{"formula": "Ru(C6H6)(chd) adsorbed on Ru(10-15) precovered with 11.8 H per nm²", "case": "1.69 nm² cell, chd: 1,3-cyclohexadiene", "xc": "optB88-vdW//rev-vdW-DF2", "remark": "the same calculation in rev-vdW-DF2 missed its lab check on clean surfaces", "surface binding energy of the adsorbate, E_b (negative if bound) [eV]": -2.35}
{"formula": "H2O adsorbed on Ge(100)-(2×1) with one SH and one H per dimer, all SH on the same side of the row", "case": "coverage 0.78 per nm², intact", "xc": "ωB97M-V//r2SCAN+rVV10", "remark": "not checked against measurements", "adsorption energy, negative when adsorption is favourable [eV]": -0.44}
{"formula": "HF on hydroxylated wz-ZnO(0001) with 5.6 nm⁻² bridging OH", "case": "coverage 0.92 per nm², intact", "xc": "rev-vdW-DF2//r2SCAN+rVV10", "remark": "not checked against measurements; the slab has an unscreened polarization field; at best metastable, as a reacted form is lower in r2SCAN+rVV10", "adsorption energy, negative when adsorption is favourable [eV]": -0.38}
{"formula": "NH3 adsorbed on α-cristobalite SiO2(101) with a mixed termination of 2.4 trimethylsiloxy and 2.4 OH nm⁻²", "case": "coverage 0.61 per nm², intact", "xc": "ωB97M-V//r2SCAN+rVV10", "remark": "not checked against measurements; one of several forms of this termination", "adsorption energy, negative when adsorption is favourable [eV]": -0.71}
{"formula": "MoCl5(ads) on Cl-precovered Mo(110) with an Cl areal density of 5.3 × 10^14 cm⁻²", "case": "1.12 nm² cell", "xc": "optB88-vdW//rev-vdW-DF2", "remark": "the same calculation in rev-vdW-DF2 missed its lab check on clean surfaces; the layer rearranges into a higher form than its reference, and a lower one may exist; it may split as it lands", "surface binding energy of the adsorbate, E_b (negative if bound) [eV]": -4.45}
{"formula": "adsorbed Al(CH3)BrCl on the Al-terminated γ-TiAl(110) surface", "xc": "r2SCAN+rVV10//rev-vdW-DF2", "remark": "the same calculation in rev-vdW-DF2 missed its lab check; the slab's lower magnetic state isn't used", "surface binding energy of the adsorbate, E_b (negative if bound) [eV]": -1.90, "formation energy relative to Al(s), HBr(g), CH4(g), HCl(g) and H2(g) [eV]": -3.44}
{"formula": "HfCp2Cl2 adsorbed on bare α-MoO3(010)", "case": "coverage 0.77 per nm², intact", "xc": "RPBE-D3//r2SCAN+rVV10", "remark": "not checked against measurements; the gap nearly closes, so it's sensitive to the cell and method", "adsorption energy, negative when adsorption is favourable [eV]": -0.52}
{"formula": "Hacac(ads) on Ir(111)", "case": "Hacac: acetylacetone (enol)", "xc": "optB88-vdW//rev-vdW-DF2", "remark": "the same calculation in rev-vdW-DF2 missed its lab check", "surface binding energy of the adsorbate, E_b (negative if bound) [eV]": -1.48, "E_f [CH4(g)/H2O(g)/H2(g) reference] [eV]": 3.75}
{"formula": "atomic sulfur adsorbate on unpassivated NiAl(110)", "case": "coverage 1.08 per nm²", "xc": "rev-vdW-DF2", "remark": "the same calculation in r2SCAN+rVV10 missed its lab check", "adsorption energy, negative when adsorption is favourable [eV]": -4.97}
{"formula": "SiF4 adsorbed on fluorinated β-Ga2O3(010) with 2.9 terminal and 8.7 bridging F per nm²", "case": "coverage 0.73 per nm², intact", "xc": "ωB97M-V//r2SCAN+rVV10", "remark": "not checked against measurements; the surface is metastable, as it has a lower form", "adsorption energy, negative when adsorption is favourable [eV]": -0.74}
{"formula": "acetic acid adsorbed on bare Si(100), with buckled dimers (p(2×2))", "case": "coverage 0.85 per nm², intact", "xc": "RPA@PBEsol//r2SCAN+rVV10", "remark": "the same calculation in CCSD(T)-corrected RPA+rSE missed its lab check", "adsorption energy, negative when adsorption is favourable [eV]": -1.41}
{"formula": "cyclo[C(CH2CH3)(SiI3)CHCHCHCH]/δ-Ni2Si(100), Ni-terminated (axes b < a < c)", "xc": "r2SCAN+rVV10//rev-vdW-DF2", "remark": "the same calculation in rev-vdW-DF2 missed its lab check", "surface binding energy of the adsorbate, E_b (negative if bound) [eV]": -2.33, "E_form using CH4, SiH4, HI and H2 gases as references [eV]": 3.54}